First-principles data

Formula	Space group	Functional	Volume by a learned potential, on a structure that it relaxed and DFT didn't [Å³ per atom]	Formation energy by a learned potential, on a structure that it relaxed and DFT didn't [eV per atom]	Energy above rivals by a learned potential, on a structure that it relaxed and DFT didn't [meV per atom]
tetragonal Ba3Y2O5	I4/mmm	a learned potential, on a structure that the potential relaxed and DFT didn't	22.82	-3.101	70
MgZr2TaCN3	P4/mmm	a learned potential, on a structure that the potential relaxed and DFT didn't	11.29	-1.394	59
trigonal Mg6In2O9	P-31m	a learned potential, on a structure that the potential relaxed and DFT didn't	10.38	-2.694	75
monoclinic BaRu10O24	P2/m	a learned potential, on a structure that the potential relaxed and DFT didn't	12.60	-1.001	137
tetragonal BaTa8C8	P-42m	a learned potential, on a structure that the potential relaxed and DFT didn't	14.49	-0.503	190
hexagonal La16LuZrZn18Si18	P-6	a learned potential, on a structure that the potential relaxed and DFT didn't	21.60	-0.645	30
trigonal Ti5V4N11	P-3m1	a learned potential, on a structure that the potential relaxed and DFT didn't	9.75	-1.115	268